amorphous SiO2 surface with an OH density of 4.1 nm⁻², reaction O-H* + RuCpEt(CO)2 → O-RuEt(CO)2* + CpH (RuCpEt(CO)2 = dicarbonyl(cyclopentadienyl)(ethyl)ruthenium) at a full inhibitor layer of bis(dimethylamino)dimethylsilane (bound by SiMe2(NMe2)2 + H* → SiC4H12N* + C2H7N; 2.1 per nm²), less one molecule per cell,, 1.45 nm² supercell, gas pressure 10 Pa
functional: transition-state theory on HSE06-D3(BJ)//r2SCAN+rVV10
remark: not checked against measurements; one patch of a glass that a learned potential made; the reference layer relaxed to a lower form; the slab has a lower form; with estimated vibrations
log10(r_net / s⁻¹) per site at 150 °C, competing reactions neglected: -18.9
log10(r_net / s⁻¹) per site at 250 °C, competing reactions neglected: -15.7
log10(r_net / s⁻¹) per site at 350 °C, competing reactions neglected: -13.5

bare CoSi2(111), ending in a Si-Co-Si trilayer, reaction Hf(NMe2)4 → C8H23HfN4* + H* (by C-H scission; Hf(NMe2)4 = tetrakis(dimethylamido)hafnium) at a full inhibitor layer of (dimethylamino)trimethylsilane (bound by SiMe3(NMe2) → SiC5H14N* + H*; 2.7 per nm²), less one molecule per cell,, 1.10 nm² cell, gas at 10 Pa
functional: transition-state theory on optB88-vdW//r2SCAN+rVV10
remark: not checked against measurements; assumes that the H is carried off; with estimated vibrations
log10(r_net / s⁻¹) per site at 150 °C, competing reactions neglected: -13.7
log10(r_net / s⁻¹) per site at 250 °C, competing reactions neglected: -11.2
log10(r_net / s⁻¹) per site at 350 °C, competing reactions neglected: -10.8

(0001) face of beta-Si3N4 carrying 6.0 silicon-hydrogen bonds and 6.0 NH groups per square nanometre, reaction Si-H* + RuCp2 → Si-Ru(C5H5)* + CpH (RuCp2 = bis(cyclopentadienyl)ruthenium), 1.50 nm² supercell, gas pressure 10 Pa
functional: transition-state theory on r2SCAN+rVV10
remark: this method missed its lab check on sticking probabilities; a lower path may exist
log10(r_net / s⁻¹) per site at 150 °C, competing reactions neglected: -24.1
log10(r_net / s⁻¹) per site at 250 °C, competing reactions neglected: -19.6
log10(r_net / s⁻¹) per site at 350 °C, competing reactions neglected: -16.4
log10(r_net / s⁻¹) per site at 450 °C, competing reactions neglected: -14.1

TiN(111) surface with 1 ML of F at the lattice positions of the next N layer, reaction Ru(dmbd)(CO)3 → Ru(dmbd)(CO)2* + CO (Ru(dmbd)(CO)3 = tricarbonyl(2,3-dimethylbutadiene)ruthenium), 0.93 nm² supercell, gas pressure 10 Pa
functional: transition-state theory on r2SCAN+rVV10
remark: this method missed its lab check on sticking probabilities; a higher saddle may lie on the way; an upper limit; the final products' energy is unknown; the product isn't quite the equation's
log10(r_net / s⁻¹) per site at 150 °C, competing reactions neglected: -14.8
log10(r_net / s⁻¹) per site at 250 °C, competing reactions neglected: -12.0
log10(r_net / s⁻¹) per site at 350 °C, competing reactions neglected: -10.1
log10(r_net / s⁻¹) per site at 450 °C, competing reactions neglected: -8.7

amorphous TiO2 with 4.1 OH per nm², carrying the product of O-H* + Mo(PhEt)2 → O-Mo(PhEt)(PhEt·H)*, reaction Mo(PhEt)(PhEt·H)* + H2 → Mo(PhEt·H)(H2)* + PhEt (with the co-reactant's H-H bond parted), 1.46 nm² cell, gas at 10 Pa
functional: transition-state theory on r2SCAN+rVV10
remark: not checked against measurements; a higher saddle may lie on the way; a lower path may exist; an unconfirmed saddle; from a constrained structure, not a true saddle; its electronic state is in doubt; one patch of a glass that a learned potential made; the precursor's own reaction is doubtful
log10(r_net / s⁻¹) per site at 150 °C, competing reactions neglected: -9.9
log10(r_net / s⁻¹) per site at 250 °C, competing reactions neglected: -7.2
log10(r_net / s⁻¹) per site at 350 °C, competing reactions neglected: -5.4
log10(r_net / s⁻¹) per site at 450 °C, competing reactions neglected: -4.1

bare Ru(0001) slab, reaction Ru(tmm)(CO)3 → C7H5O3Ru* + H* (by C-H scission; Ru(tmm)(CO)3 = tricarbonyl(trimethylenemethane)ruthenium) at a full inhibitor layer of dichlorodimethylsilane (bound by SiMe2Cl2 → SiC2H5Cl2* + ½ H2; 2.5 per nm²), 1.57 nm² supercell, gas pressure 10 Pa
functional: transition-state theory on optB88-vdW//r2SCAN+rVV10
remark: not checked against measurements; a higher saddle may lie on the way; an unconfirmed saddle; may include the layer's own decomposition; other bonds change too; the true top may be higher; with estimated vibrations
log10(r_net / s⁻¹) per site at 150 °C, competing reactions neglected: 4.2
log10(r_net / s⁻¹) per site at 250 °C, competing reactions neglected: 4.2
log10(r_net / s⁻¹) per site at 350 °C, competing reactions neglected: 4.1

bare Mo(110) slab, reaction MoO2Cl2 → MoO2Cl2* (between the inhibitors) at a full inhibitor layer of butanethiol (bound by BuSH → C4H9S* + ½ H2; 5.9 per nm²), less one molecule per cell,, 1.54 nm² supercell, gas pressure 10 Pa
functional: transition-state theory on rev-vdW-DF2//r2SCAN+rVV10
remark: not checked against measurements; from a constrained structure, not a true saddle; the adsorbed precursor is ionized, so this holds only at about one per cell; the top may be a constrained point on the way into the layer; with estimated vibrations
log10(r_net / s⁻¹) per site at 250 °C, competing reactions neglected: 2.1
log10(r_net / s⁻¹) per site at 400 °C, competing reactions neglected: 1.5
log10(r_net / s⁻¹) per site at 550 °C, competing reactions neglected: 1.2

amorphous MoO3 with an OH density of 4.1 nm⁻², as a model of native Mo oxide, reaction Ru(tmm)(CO)3 → Ru(tmm)(CO)2* + CO (Ru(tmm)(CO)3 = tricarbonyl(trimethylenemethane)ruthenium) at a full inhibitor layer of butanethiol (bound by BuSH + OH* → C4H9S* + H2O; 4.1 per nm²), 1.46 nm² supercell, gas pressure 10 Pa
functional: transition-state theory on HSE06-D3(BJ)//r2SCAN+rVV10
remark: not checked against measurements; an unconfirmed saddle; one patch of a glass that a learned potential made; the separated products may be too high; with estimated vibrations
log10(r_net / s⁻¹) per site at 150 °C, competing reactions neglected: -27.1
log10(r_net / s⁻¹) per site at 250 °C, competing reactions neglected: -21.8
log10(r_net / s⁻¹) per site at 350 °C, competing reactions neglected: -18.3

bare Cu(111) slab, reaction [C4H9S]* + AlHMe2 → Me* + [C4H9S]AlHMe (AlHMe2 = hydridodimethylaluminium) at a full inhibitor layer of butanethiol (bound by BuSH → C4H9S* + ½ H2; 6.1 per nm²), 1.48 nm² supercell, gas pressure 10 Pa
functional: transition-state theory on rev-vdW-DF2//r2SCAN+rVV10
remark: not checked against measurements; from a constrained structure, not a true saddle; the top may be a constrained point on the way into the layer; with estimated vibrations
log10(r_net / s⁻¹) per site at 150 °C, competing reactions neglected: -20.5
log10(r_net / s⁻¹) per site at 250 °C, competing reactions neglected: -16.4
log10(r_net / s⁻¹) per site at 350 °C, competing reactions neglected: -13.5

Ge(100)-(2×1) with two H per dimer, one on each dimer atom, reaction Mo(CO)6 → Mo(CO)5* + CO, 1.28 nm² supercell, gas pressure 10 Pa
functional: transition-state theory on ωB97M-V//r2SCAN+rVV10
remark: r2SCAN+rVV10 missed its lab check on sticking probabilities
log10(r_net / s⁻¹) per site at 150 °C, competing reactions neglected: -9.1
log10(r_net / s⁻¹) per site at 250 °C, competing reactions neglected: -7.2
log10(r_net / s⁻¹) per site at 350 °C, competing reactions neglected: -5.8
log10(r_net / s⁻¹) per site at 450 °C, competing reactions neglected: -4.9

bare Co(0001) slab, reaction CCTBA → C12H9Co2O6* + H* (by C-H scission; CCTBA = dicobalt hexacarbonyl tert-butylacetylene), 1.47 nm² supercell, gas pressure 10 Pa
functional: transition-state theory on r2SCAN+rVV10
remark: this method missed its lab check on sticking probabilities; with estimated vibrations
log10(r_net / s⁻¹) per site at 150 °C, competing reactions neglected: 4.1
log10(r_net / s⁻¹) per site at 250 °C, competing reactions neglected: 4.1
log10(r_net / s⁻¹) per site at 350 °C, competing reactions neglected: 4.0
log10(r_net / s⁻¹) per site at 450 °C, competing reactions neglected: 4.0

bare W(110) slab, reaction HfCl4 → HfCl3* + Cl* at a full inhibitor layer of phenylphosphonic acid (bound by PhPO3H2 → PC6H6O3* + ½ H2; 2.0 per nm²), less one molecule per cell,, 1.48 nm² supercell, gas pressure 10 Pa
functional: transition-state theory on r2SCAN+rVV10
remark: not checked against measurements; other bonds change too; with estimated vibrations
log10(r_net / s⁻¹) per site at 150 °C, competing reactions neglected: 4.2
log10(r_net / s⁻¹) per site at 250 °C, competing reactions neglected: 4.1
log10(r_net / s⁻¹) per site at 350 °C, competing reactions neglected: 3.9

amorphous WO3 with 4.1 OH per nm² (a model of tungsten's native oxide), carrying the product of Ru(PhEt)(Et-chd) → Ru(PhEt)* + Et-chd, reaction Ru(PhEt)* + H2 → RuH(PhEt)* + H* (with that H on an atom that held the fragment), 1.46 nm² supercell, gas pressure 10 Pa
functional: transition-state theory on rev-vdW-DF2//r2SCAN+rVV10
remark: not checked against measurements; a lower path may exist; its electronic state is in doubt; one patch of a glass that a learned potential made; the precursor's own reaction is doubtful; the product can fall back, so it assumes a further step that takes 1 s
log10(r_net / s⁻¹) per site at 150 °C, competing reactions neglected: -9.5
log10(r_net / s⁻¹) per site at 250 °C, competing reactions neglected: -9.8
log10(r_net / s⁻¹) per site at 350 °C, competing reactions neglected: -10.0
log10(r_net / s⁻¹) per site at 450 °C, competing reactions neglected: -10.1

amorphous HfO2 surface with an OH density of 6.7 nm⁻², reaction [C7H17NO2Si]H* + Hf(NMe2)4 → [C7H17NO2Si]Hf(NMe2)3* + HNMe2 (Hf(NMe2)4 = tetrakis(dimethylamido)hafnium) at a full inhibitor layer of (3-aminopropyl)triethoxysilane (bound by APTES + H* → SiC7H18NO2* + C2H6O; 1.7 per nm²), less one molecule per cell,, 1.19 nm² supercell, gas pressure 10 Pa
functional: transition-state theory on ωB97M-V//r2SCAN+rVV10
remark: not checked against measurements; one patch of a glass that a learned potential made; the reference layer relaxed to a lower form; with estimated vibrations
log10(r_net / s⁻¹) per site at 150 °C, competing reactions neglected: -9.0
log10(r_net / s⁻¹) per site at 250 °C, competing reactions neglected: -7.9
log10(r_net / s⁻¹) per site at 350 °C, competing reactions neglected: -7.5

clean NiAl (110) facet, reaction Hf(OtBu)4 → C16H35HfO4* + H* (by C-H scission; Hf(OtBu)4 = tetrakis(tert-butoxo)hafnium), 0.92 nm² supercell, gas pressure 10 Pa
functional: transition-state theory on rev-vdW-DF2//r2SCAN+rVV10
remark: this method missed its lab check on sticking probabilities; assumes that the H is carried off; crowded by its periodic images
log10(r_net / s⁻¹) per site at 150 °C, competing reactions neglected: 0.4
log10(r_net / s⁻¹) per site at 250 °C, competing reactions neglected: -1.1
log10(r_net / s⁻¹) per site at 350 °C, competing reactions neglected: -2.2
log10(r_net / s⁻¹) per site at 450 °C, competing reactions neglected: -2.9

Si0.5Ge0.5(100) with Si–Ge dimers each carrying OH on the Si and H on the Ge, the OH alternating sides along the row, reaction Ge-H* + MoOCl4 → Ge-MoOCl3* + HCl, 1.22 nm² supercell, gas pressure 10 Pa
functional: transition-state theory on HSE06-D3(BJ)//r2SCAN+rVV10
remark: r2SCAN+rVV10 missed its lab check on sticking probabilities; an electron probably moves on adsorption; one random arrangement of the alloy; with estimated vibrations
log10(r_net / s⁻¹) per site at 150 °C, competing reactions neglected: 1.3
log10(r_net / s⁻¹) per site at 250 °C, competing reactions neglected: 3.3
log10(r_net / s⁻¹) per site at 350 °C, competing reactions neglected: 4.0
log10(r_net / s⁻¹) per site at 450 °C, competing reactions neglected: 4.1

amorphous Al2O3 surface with an OH density of 7.2 nm⁻², reaction SiPh(OMe)3 → SiPh(OMe)2* + OMe* (with one of the surface's OH pulled off it and onto the Si, so that the unit has no bond to the surface; SiPh(OMe)3 = trimethoxy(phenyl)silane), 2.22 nm² supercell, gas pressure 10 Pa
functional: transition-state theory on optB88-vdW//r2SCAN+rVV10
remark: r2SCAN+rVV10 missed its lab check on sticking probabilities; a higher saddle may lie on the way; a product has no bond to the surface, and might desorb; one patch of a glass that a learned potential made; the product can fall back, so it assumes a further step that takes 1 s; the slab has a lower form; with estimated vibrations
log10(r_net / s⁻¹) per site at 150 °C, competing reactions neglected: -5.6
log10(r_net / s⁻¹) per site at 250 °C, competing reactions neglected: -5.0
log10(r_net / s⁻¹) per site at 350 °C, competing reactions neglected: -6.8
log10(r_net / s⁻¹) per site at 450 °C, competing reactions neglected: -8.2

wurtzite CoO(0001) with 5.7 bridging OH per nm² (a model of cobalt's native oxide), carrying the product of Ru(tmm)(CO)3 → C7H5O3Ru* + H* (by C-H scission, and then H2O leaves to the gas, taking the surface's OH with it), reaction Ru(CO)3(C4H5)* + H2 → Ru(CO)2(C4H5)(H2)* + CO, 1.40 nm² supercell, gas pressure 10 Pa
functional: transition-state theory on r2SCAN+rVV10
remark: not checked against measurements; a lower path may exist; the precursor's own reaction is doubtful
log10(r_net / s⁻¹) per site at 150 °C, competing reactions neglected: -16.4
log10(r_net / s⁻¹) per site at 250 °C, competing reactions neglected: -12.7
log10(r_net / s⁻¹) per site at 350 °C, competing reactions neglected: -10.2
log10(r_net / s⁻¹) per site at 450 °C, competing reactions neglected: -8.3

bare β-Mo2N(001), reaction Hf(NMe2)4 → C8H23HfN4* + H* (by C-H scission, on the surface's metal atoms; Hf(NMe2)4 = tetrakis(dimethylamido)hafnium), 1.44 nm² supercell, gas pressure 10 Pa
functional: transition-state theory on rev-vdW-DF2//r2SCAN+rVV10
remark: this method missed its lab check on sticking probabilities; assumes that the H is carried off; its electronic state is in doubt; r2SCAN+rVV10's magnetism here may be an artefact; the slab has a lower form
log10(r_net / s⁻¹) per site at 150 °C, competing reactions neglected: 4.1
log10(r_net / s⁻¹) per site at 250 °C, competing reactions neglected: 4.1
log10(r_net / s⁻¹) per site at 350 °C, competing reactions neglected: 4.0
log10(r_net / s⁻¹) per site at 450 °C, competing reactions neglected: 4.0

Si(100)-(2×1) with two H per dimer, one on each dimer atom, reaction MoO2(acac)2 → MoC10H14O5* + O* (MoO2(acac)2 = bis(acetylacetonato)dioxomolybdenum), 2.36 nm² supercell, gas pressure 10 Pa
functional: transition-state theory on r2SCAN+rVV10
remark: this method missed its lab check on sticking probabilities; other bonds change too; the product can fall back, so it assumes a further step that takes 1 s
log10(r_net / s⁻¹) per site at 150 °C, competing reactions neglected: -1.2
log10(r_net / s⁻¹) per site at 250 °C, competing reactions neglected: -1.6
log10(r_net / s⁻¹) per site at 350 °C, competing reactions neglected: -3.3
log10(r_net / s⁻¹) per site at 450 °C, competing reactions neglected: -4.9